Relaxed structures from a DFT study of the etch step HF(g) → F (on 1 Y) + H (on 1 O) (HF splitting its H-F bond, starting over Y and O) on hydroxylated bixbyite Y2O3(111), with 3.1 bridging OH per nm²

They can include metastable forms and reference structures, such as a clean host or a free molecule. Learned potentials proposed many of the starting structures, and made any amorphous part.

A slab (FH13O78Y48), relaxed in r2SCAN+rVV10 with the first 49 atoms held:
140
Lattice="14.9658 0 0 -7.4829 12.9608 0 0 0 25" pbc="T T F"
H -1.825 3.313 6.002
H 5.525 9.718 6.001
H -3.696 12.884 6
H 0.259 6.599 6.153
H -1.896 9.438 6.152
H 1.63 9.884 6.155
O -1.912 3.443 6.949
O 5.454 9.577 6.948
O -3.539 12.894 6.947
O 0.044 6.606 7.089
O -1.782 9.615 7.089
O 1.737 9.692 7.09
O 3.625 6.319 7.573
O -3.821 6.657 7.573
O 0.195 12.936 7.573
O 10.947 0.073 7.771
O 9.253 3.141 7.771
O 2.074 3.438 7.77
O 5.58 3.372 7.772
O 7.615 6.438 7.772
O 9.425 9.44 7.77
Y -1.958 5.545 8.085
Y 3.656 8.487 8.086
Y -1.699 11.879 8.085
Y 3.739 2.058 8.239
Y 7.326 2.067 8.162
Y 11.31 2.204 8.24
Y 9.509 5.306 8.162
Y 5.612 5.577 8.162
Y 7.398 8.688 8.24
Y 1.765 5.472 8.427
Y -0.001 8.637 8.361
Y -3.624 8.691 8.426
Y 1.857 11.748 8.427
Y 0.221 2.395 8.503
Y -5.519 11.567 8.505
Y 5.295 11.95 8.504
O 1.839 0.818 8.775
O 13.335 1.179 8.775
O 7.274 10.954 8.776
O 5.481 0.798 9.087
O 11.531 4.343 9.086
O -0.263 4.528 9.118
O 5.435 7.81 9.087
O 3.69 10.464 9.118
O -3.429 10.92 9.118
O -1.657 7.545 9.301
O 1.773 7.75 9.302
O -0.12 10.617 9.302
O 7.568 2.315 10.317
O 5.71 5.24 10.31
O 9.169 5.382 10.317
O 11.024 1.925 10.479
O 3.643 2.444 10.475
O 7.786 8.573 10.477
O 2.037 5.167 10.632
O -4.042 8.606 10.648
O 1.988 12.15 10.638
O 0.233 2.151 10.733
O -5.732 11.686 10.734
O 5.513 12.077 10.726
Y 2.102 0.946 11.113
Y 13.095 1.335 11.113
Y 7.256 10.66 11.108
Y 5.626 1.336 11.198
Y 10.981 4.173 11.198
Y 5.843 7.419 11.189
Y 0 4.33 11.311
Y -3.74 10.794 11.326
Y 3.739 10.801 11.321
Y 7.491 4.309 11.385
Y 3.956 4.456 11.448
Y 9.131 1.21 11.495
Y 1.866 7.315 11.532
Y 9.347 7.286 11.492
Y -2.109 7.683 11.537
Y 0.227 10.938 11.532
O -0.227 6.495 11.908
O 1.976 9.533 11.907
O -1.754 9.906 11.911
O 4.03 0.027 12.019
O 12.935 3.47 11.989
O 5.503 9.454 12.001
O 7.201 0.061 12.223
O 11.316 6.179 12.19
O 3.931 6.714 12.172
O 5.76 3.241 12.395
O 9.269 3.367 12.447
O 7.39 6.326 12.406
O 13.2 0.846 13.342
O 1.642 1.106 13.349
O 7.638 10.965 13.347
O 0.272 4.134 13.513
O -4.036 10.671 13.539
O 3.824 11.145 13.506
O 9.55 0.796 13.575
O 3.376 4.307 13.552
O 9.485 7.818 13.597
O 0.193 10.637 13.843
O 1.627 7.486 13.86
O -1.846 7.803 13.854
Y -0.211 6.249 14.145
Y -1.733 3.151 14.183
Y 2.212 9.682 14.173
Y 5.649 9.855 14.205
Y -1.975 10.012 14.15
Y -3.839 12.911 14.23
Y 7.488 12.943 14.284
Y 3.614 6.479 14.409
Y -3.737 6.555 14.428
Y 5.257 3.455 14.482
Y 0.198 12.788 14.478
Y 11.31 0.115 14.615
Y 9.436 2.975 14.635
Y 1.897 3.074 14.569
Y 7.652 6.559 14.554
Y 9.191 9.716 14.577
O 7.148 2.298 14.889
O -2.056 5.189 14.866
O 5.657 5.557 14.921
O 4.03 8.577 14.857
O -1.907 12.159 14.893
O 11.426 2.31 15.043
O 9.394 5.219 14.954
O 3.76 1.996 15.114
O 7.301 8.662 15.099
O -0.045 2.027 15.558
O 2.155 11.611 15.608
O 5.768 11.89 15.569
O -5.676 11.979 15.56
O 1.864 5.217 15.689
O -3.894 8.719 15.698
H 7.34 2.055 15.81
F 8.908 1.18 16.175
H -0.303 2.042 16.483
H 5.863 11.667 16.499
H 1.982 11.84 16.525
H -5.569 12.177 16.494
H 1.774 5.346 16.637
H -3.742 8.734 16.647

A slab (FH13O78Y48), relaxed in r2SCAN+rVV10 with the first 49 atoms held:
140
Lattice="14.9658 0 0 -7.4829 12.9608 0 0 0 25" pbc="T T F"
H -1.825 3.313 6.002
H 5.525 9.718 6.001
H -3.696 12.884 6
H 0.259 6.599 6.153
H -1.896 9.438 6.152
H 1.63 9.884 6.155
O -1.912 3.443 6.949
O 5.454 9.577 6.948
O -3.539 12.894 6.947
O 0.044 6.606 7.089
O -1.782 9.615 7.089
O 1.737 9.692 7.09
O 3.625 6.319 7.573
O -3.821 6.657 7.573
O 0.195 12.936 7.573
O 10.947 0.073 7.771
O 9.253 3.141 7.771
O 2.074 3.438 7.77
O 5.58 3.372 7.772
O 7.615 6.438 7.772
O 9.425 9.44 7.77
Y -1.958 5.545 8.085
Y 3.656 8.487 8.086
Y -1.699 11.879 8.085
Y 3.739 2.058 8.239
Y 7.326 2.067 8.162
Y 11.31 2.204 8.24
Y 9.509 5.306 8.162
Y 5.612 5.577 8.162
Y 7.398 8.688 8.24
Y 1.765 5.472 8.427
Y -0.001 8.637 8.361
Y -3.624 8.691 8.426
Y 1.857 11.748 8.427
Y 0.221 2.395 8.503
Y -5.519 11.567 8.505
Y 5.295 11.95 8.504
O 1.839 0.818 8.775
O 13.335 1.179 8.775
O 7.274 10.954 8.776
O 5.481 0.798 9.087
O 11.531 4.343 9.086
O -0.263 4.528 9.118
O 5.435 7.81 9.087
O 3.69 10.464 9.118
O -3.429 10.92 9.118
O -1.657 7.545 9.301
O 1.773 7.75 9.302
O -0.12 10.617 9.302
O 7.575 2.311 10.31
O 5.715 5.246 10.305
O 9.173 5.384 10.315
O 11.032 1.93 10.476
O 3.634 2.437 10.473
O 7.783 8.576 10.481
O 2.045 5.166 10.631
O -4.043 8.6 10.645
O 1.993 12.148 10.639
O 0.228 2.15 10.737
O -5.736 11.681 10.734
O 5.513 12.083 10.738
Y 2.098 0.942 11.114
Y 13.087 1.335 11.122
Y 7.253 10.659 11.112
Y 5.623 1.335 11.195
Y 10.98 4.182 11.192
Y 5.842 7.418 11.19
Y 0.025 4.338 11.294
Y -3.744 10.787 11.323
Y 3.735 10.811 11.335
Y 7.485 4.304 11.378
Y 9.141 1.212 11.482
Y 3.974 4.443 11.463
Y 1.884 7.31 11.535
Y 9.342 7.285 11.492
Y -2.11 7.68 11.533
Y 0.23 10.933 11.54
O -0.221 6.496 11.907
O 1.985 9.525 11.912
O -1.757 9.897 11.902
O 4.025 0.018 12.016
O 12.95 3.487 11.979
O 5.49 9.459 12.006
O 7.207 0.062 12.209
O 11.316 6.177 12.192
O 3.942 6.701 12.178
O 5.753 3.241 12.353
O 9.277 3.37 12.431
O 7.391 6.323 12.401
O 13.146 0.91 13.397
O 1.621 1.095 13.35
O 7.615 10.976 13.352
O 0.303 4.138 13.509
O -4.048 10.647 13.534
O 3.797 11.152 13.546
O 9.61 0.826 13.559
O 3.425 4.28 13.562
O 9.484 7.803 13.599
O 0.179 10.637 13.823
O 1.638 7.458 13.862
O -1.848 7.792 13.862
Y -1.621 3.178 14.122
Y -0.203 6.264 14.139
Y -1.964 10.01 14.137
Y 2.187 9.655 14.18
Y 5.633 9.845 14.213
Y -3.868 12.887 14.22
Y 7.451 12.949 14.292
Y 3.653 6.426 14.415
Y -3.746 6.538 14.426
Y 0.105 12.891 14.448
Y 5.399 3.341 14.503
Y 9.251 2.941 14.612
Y 1.965 3.068 14.571
Y 7.649 6.544 14.555
Y 9.181 9.704 14.576
Y 11.19 0.042 14.737
O 7.243 2.182 14.742
O -2.048 5.165 14.864
O 5.702 5.495 14.918
O 4.029 8.551 14.85
O -1.936 12.143 14.876
O 9.383 5.187 14.958
O 3.793 1.955 15.095
O 7.289 8.653 15.091
O 11.543 2.393 15.264
O -0.01 2.039 15.56
O 2.097 11.534 15.643
O 5.741 11.886 15.596
O -5.709 11.967 15.559
O 1.903 5.192 15.7
O -3.934 8.678 15.711
F 9.5 1.163 16.154
H 11.406 2.592 16.196
H -0.248 2.084 16.489
H 5.882 11.64 16.515
H -5.587 12.167 16.491
H 1.823 5.322 16.649
H 1.919 11.765 16.558
H -3.771 8.704 16.657

A slab (FH13O78Y48), relaxed in r2SCAN+rVV10 with the first 49 atoms held:
140
Lattice="14.9658 0 0 -7.4829 12.9608 0 0 0 25" pbc="T T F"
H -1.825 3.313 6.002
H 5.525 9.718 6.001
H -3.696 12.884 6
H 0.259 6.599 6.153
H -1.896 9.438 6.152
H 1.63 9.884 6.155
O -1.912 3.443 6.949
O 5.454 9.577 6.948
O -3.539 12.894 6.947
O 0.044 6.606 7.089
O -1.782 9.615 7.089
O 1.737 9.692 7.09
O 3.625 6.319 7.573
O -3.821 6.657 7.573
O 0.195 12.936 7.573
O 10.947 0.073 7.771
O 9.253 3.141 7.771
O 2.074 3.438 7.77
O 5.58 3.372 7.772
O 7.615 6.438 7.772
O 9.425 9.44 7.77
Y -1.958 5.545 8.085
Y 3.656 8.487 8.086
Y -1.699 11.879 8.085
Y 3.739 2.058 8.239
Y 7.326 2.067 8.162
Y 11.31 2.204 8.24
Y 9.509 5.306 8.162
Y 5.612 5.577 8.162
Y 7.398 8.688 8.24
Y 1.765 5.472 8.427
Y -0.001 8.637 8.361
Y -3.624 8.691 8.426
Y 1.857 11.748 8.427
Y 0.221 2.395 8.503
Y -5.519 11.567 8.505
Y 5.295 11.95 8.504
O 1.839 0.818 8.775
O 13.335 1.179 8.775
O 7.274 10.954 8.776
O 5.481 0.798 9.087
O 11.531 4.343 9.086
O -0.263 4.528 9.118
O 5.435 7.81 9.087
O 3.69 10.464 9.118
O -3.429 10.92 9.118
O -1.657 7.545 9.301
O 1.773 7.75 9.302
O -0.12 10.617 9.302
O 7.584 2.314 10.322
O 5.713 5.245 10.311
O 9.174 5.396 10.319
O 11.012 1.93 10.492
O 3.64 2.442 10.474
O 7.786 8.577 10.479
O 2.047 5.158 10.638
O -4.037 8.6 10.643
O 1.993 12.158 10.649
O 0.23 2.145 10.73
O -5.735 11.683 10.73
O 5.505 12.078 10.727
Y 2.102 0.945 11.108
Y 13.093 1.341 11.108
Y 7.254 10.663 11.106
Y 5.62 1.341 11.193
Y 10.98 4.18 11.208
Y 5.841 7.417 11.183
Y 0.007 4.318 11.317
Y -3.738 10.792 11.316
Y 3.732 10.799 11.315
Y 7.489 4.309 11.39
Y 9.125 1.216 11.526
Y 3.974 4.441 11.484
Y 1.881 7.294 11.534
Y 9.349 7.294 11.497
Y -2.088 7.682 11.519
Y 0.225 10.922 11.53
O -0.214 6.482 11.908
O 1.979 9.518 11.907
O -1.758 9.894 11.899
O 4.027 0.021 12.008
O 12.932 3.469 11.999
O 5.496 9.457 11.999
O 7.182 0.036 12.178
O 11.326 6.198 12.204
O 3.948 6.701 12.186
O 5.763 3.239 12.379
O 7.391 6.341 12.413
O 9.268 3.424 12.474
O 13.202 0.838 13.328
O 1.643 1.1 13.345
O 7.632 10.97 13.344
O 0.276 4.11 13.518
O -4.066 10.65 13.509
O 3.784 11.122 13.515
O 9.519 0.789 13.631
O 3.423 4.286 13.586
O 9.476 7.811 13.617
O -1.804 7.798 13.849
O 0.178 10.608 13.84
O 1.647 7.465 13.85
Y -1.989 10.006 14.147
Y -1.765 3.144 14.203
Y -0.172 6.216 14.151
Y 2.18 9.665 14.155
Y 5.616 9.865 14.198
Y -3.872 12.899 14.213
Y -7.477 12.953 14.282
Y 3.643 6.429 14.417
Y -3.643 6.652 14.412
Y 0.052 12.852 14.418
Y 5.433 3.313 14.539
Y 11.341 0.111 14.578
Y 1.943 3.073 14.569
Y 7.574 6.636 14.552
Y 9.183 9.735 14.562
Y 9.316 2.885 14.677
O 7.242 2.078 14.786
O -2.06 5.198 14.864
O 5.706 5.505 14.915
O 4.023 8.566 14.861
O -1.976 12.105 14.885
O 11.397 2.255 15.044
O 3.794 1.958 15.092
O 9.423 5.418 15.133
O 7.271 8.692 15.099
O -0.05 2.023 15.553
O 5.756 11.887 15.558
O -5.694 11.968 15.56
O 1.832 5.224 15.679
O -3.828 8.782 15.665
O 2.047 11.865 15.674
H 9.367 4.921 15.995
H -0.297 2.034 16.482
H 5.861 11.675 16.489
H -5.565 12.167 16.491
H 1.75 5.345 16.629
H -3.679 8.794 16.614
H 1.982 11.754 16.627
F 9.083 3.53 16.719
